{"compound": "tetragonal Mo5WSi2", "space_group": "P-4m2", "method": "RPA@r²SCAN", "mixing enthalpy with respect to Pm-3n Mo3Si and Pm-3n W3Si [meV per atom]": -4.150}